compound	space group	case	theory	result
ZnAlInS2Te2	C2	-	DFT (r2SCAN)	ρ 4.502 g/cm^3; mean distance to the closest neighbouring atom 2.418 Å; unit-cell edge length a 8.142 Å; b 11.04 Å; c lattice constant 5.936 Å; angle between the a and c axes of the conventional cell 133.3 degrees
SrCa3Hf4Sb8	R-3m	at a pressure of 4 GPa	DFT (PBEsol)	density of states within about 0.4 eV of the Fermi energy 0.251 states/eV per atom